Computed values

Compound & Case & Method & Remark & Result \\
\hline
clean Ru(0001) surface & surface Ru atom (bonded to H and 9 Ru; level with the adsorbate-free surface's top heavy atom) beside reacted GaEt3 (split into C2H5Ga (on Ru) and 2 × C2H5 (on Ru)), areal coverage of 0.99 per square nanometer & PBEsol ΔSCF on r²SCAN+rVV10 geometries & its lab check passed, but had no case like this; other products may be lower & binding energy of the Ru 3d5/2 photoemission line (zero at the Fermi level, calibrated using one measured line) 279.77 eV; Ru 3d5/2 CLS relative to the substrate component -0.22 eV \\
β-Si$_{3}$N$_{4}$(0001) with 6.0 × 10¹⁴ NH$_{2}$/cm² and 6.0 × 10¹⁴ NH/cm² & etch step (*N)2(*NH)Ge(NH2) + HCl(g) → (*N)2(*NH)GeCl + NH3(g) (HCl replacing NH2; Ge in place of the reacting Si atom), A$_{cell}$ = 1.50 nm² & r²SCAN+rVV10 & - & change in outward dipole moment per cell after the reaction step and removal of any gaseous product, relative to the surface before the step -0.24 e Å \\
a 4-atom Nb cluster on monolayer WSe2 & lowest form found, unreacted with the surface & PBEsol & the same calculation in r2SCAN+rVV10 missed its lab check; the program warned about an electronic state & E$_{b}$/n relative to isolated gas-phase atoms (positive = bound) 4.73 eV \\
amorphous oxide of In and Ga in the atomic ratio 2:1 & O atom (bonded to 3 In and 1 Ga at 1.94 to 2.44 Å), non-defective cell, melt-quench realization 2 & r²SCAN with semicore states & such values missed their lab check; a learned potential made the glass & electric quadrupole coupling constant C_Q of the O-17 nucleus 3.56 MHz \\